Simulation summary

| crystal | case | theory | remark | Arrhenius activation energy of molecular desorption (400 °C) [eV] | log10 of the rate constant of molecular desorption in s⁻¹ (250 °C) | log10 of the rate constant of molecular desorption in s⁻¹ (400 °C) | log10 of the rate constant of molecular desorption in s⁻¹ (550 °C) |
|---|---|---|---|---|---|---|---|
| amorphous SiO2 with 4.1 OH per nm² | MoO2Br2 adsorbed on a full inhibitor layer of acetic acid (bound by AcOH + OH* → C2H3O2* + H2O; 3.4 per nm²), 1.45 nm² cell | transition-state theory on ωB97M-V//r2SCAN+rVV10 | not checked against measurements; one patch of a glass that a learned potential made; the slab has a lower form; with estimated vibrations | 0.95 | 8.8 | 10.8 | 12.1 |